Calculated properties

Formula  Space group  System  Method  Remark  Result  measured
Sn2Au  Pbca  -  DFT-PBEsol  -  computed energy band gap 0.0 eV  band gap 0 eV (a metal, no gap)
Cd2ZnMg3Te6(010) surface  Cm  20.4 Å film  DFT-r2SCAN  -  ⟨dNN⟩ 2.729 Å; film thickness (nucleus to nucleus) 18.71 Å; shortest interatomic distance 2.626 Å  -
Bi2Sn2Ni3(001) surface  C2/m  15.6 Å film  PET-OMat-S (machine-learned potential)  -  surface energy per unit area 0.5 J m⁻²  -
C49-TiSi2  -  -  r2SCAN+rVV10  doubtful: it includes the strain energy of another functional's geometry  heat of formation -0.6 eV per atom  TiSi2 (Fddd): formation enthalpy -42.9 kcal/mol, or -0.62 eV/atom (298 K)